DFT results

[PBEsol] Nb2Fe3Si (space group #194), Mo substitutional on Fe, 1 out of 18 (remark: doubtful): cell length a = 4.798 angstrom, cell length c = 7.792 angstrom, average of the 6 shortest interatomic distances from the doping site = 2.479 angstrom, volumetric strain based on volume per atom = 1.469 %
[PBEsol] Sr2Ca6IrPd (space group #225), neutral Ir on the Ca site, pure-element reservoirs, 40-atom supercell: defect formation enthalpy ΔHf = 0.53 eV
[vdW-DF3-opt2] Hg3Zn2Te5(100) surface (space group #5), 20.0 Å thick film (remark: doubtful: it includes the strain energy of another functional's geometry): E_surf = 0.49 J m⁻²
[HSE06] NaLuSO (space group #43) (remark: doubtful: the cell's symmetry or starting geometry may have kept it from a lower structure): calculated density = 5.918 g/cm3, mean distance to the closest neighbouring atom = 2.343 angstrom, mean bond length at the O site for 5-fold coordination = 2.492 angstrom, mean bond length at the S site for 5-fold coordination = 2.624 angstrom